Calculated properties

With DFT-r2SCAN, we obtain for orthorhombic Mn₂YPN [Cmcm] a plasma frequency of 2.17 eV, a rms Fermi velocity of 2.35 ×10⁵ m/s, a resistivity times mean free path of 26.7 ×10⁻¹⁶ Ω m², a lowest plasma frequency of 1.37 eV, a highest plasma frequency of 2.51 eV and a resistivity times mean free path along best axis of 20.3 ×10⁻¹⁶ Ω m².

With r2SCAN + spin-orbit coupling, we obtain for GaMoF6 [R-3] a spin magnetisation of 0.34 T.

Calculations on Ba$_3$(CN$_2$)$_2$ [Immm] with DFT-r2SCAN yield a states at the Fermi level of 0.12 per eV per atom.

Calculations on LuScO$_3$ [Pnma] with DFT-r2SCAN yield an elastic constant (C11) of 383 GPa, an elastic constant (C12) of 133 GPa, an elastic constant (C13) of 126 GPa, an elastic constant (C22) of 223 GPa, an elastic constant (C23) of 119 GPa and an elastic constant (C33) of 314 GPa.